Simulation summary

1. a-InGaZnO4 obtained at a quenching rate of 270 K ps⁻¹, O atom (neighbours Zn at 1.96 Å (which has 2 O), Zn at 1.97 Å (4 O), In at 2.16 Å (6 O), In at 2.23 Å (5 O); 3.18 Å from the defect) at interstitial H (charge -1; as H on metal; nearest metals Zn at 1.6 Å, Ga at 2.4 Å, Ga at 2.6 Å, Zn at 3.3 Å and Zn at 3.4 Å): DFT (r2SCAN) (remark: not checked against measurements; a learned potential made the glass; usually not the lowest form at this charge; includes a lasting rearrangement of the glass; without the cell's charged background, about 0.2 eV higher per unit of positive charge; with the core hole its sign may differ) ΔEB(O 1s, initial state) with respect to the pristine-film O average 0.28 eV, initial-state ΔBE(O 1s) vs. the same atom without the defect 0.72 eV
2. methylated a-SiO2 (SiOCH model) with 2.8 Si-CH3 and 1.4 OH per nm², reaction FC6H4NH2 → C6H5FN* + H* (by N-H scission, opening one of the surface's Si-O bonds), 1.45 nm² of surface per supercell: HSE06-D3(BJ)//r²SCAN+rVV10 (remark: r2SCAN+rVV10 missed its lab check on barriers; one patch of a glass that a learned potential made; the slab may have a lower form) surface reaction barrier starting from the adsorbed state 1.45 eV, apparent barrier (transition state vs. separated reactants) 0.40 eV
3. reaction Ru(cod)(CO)3(g) + 19/2 O2(g) → Ru(s) + 11 CO2(g) + 6 H2(g), cod: 1,5-cyclooctadiene: r²SCAN+rVV10//rev-vdW-DF2 (remark: this method missed its lab check, putting depositions too far uphill) ΔEel for the reaction -37.28 eV, reaction free energy at 200 °C with each gas at 1 bar -41.72 eV, reaction free energy at 300 °C with each gas at 1 bar -42.46 eV, reaction free energy at 400 °C with each gas at 1 bar -43.22 eV
4. Pca2_1 HfO2 (111) slab in vacuum (2 cation layers), polar axis [001], (1×2) surface cell of 90 Å², 1 O²⁻ per cell transferred from the P− to the P+ surface, signs refer to the as-cut polarization: HSE06 on r²SCAN+rVV10 geometries (remark: not checked against measurements; the film left that phase as it relaxed, and what it became depends on the search) surface excess energy per unit area relative to the parent crystal, averaged over both sides 1.182 J/m^2, energy with respect to the bulk monoclinic (P21/c) phase 901.2 meV per cation, reaction energy ΔEr for placing charges on the bare slab's two surfaces (per pair, exothermic if negative) -0.473 eV, difference in vacuum energy level, positively poled face minus negatively poled face -0.50 eV